Simulation summary

formula	symmetry	case	theory	V/N [Å3/atom]
NaLuPoTe	R-3m	2 + 2 superlattice	r2SCAN+D3(BJ)-ATM+SOC	31.2
WPtAu	P4/nmm	-	HSE06	16.1
YScV2O8	I-4	-	PET-MAD-S 1.6 (machine-learned potential)	11.1
ordered Sn0.125Si0.875	R3	+4.5% biaxial strain in the (0001) plane	HSE06	20.7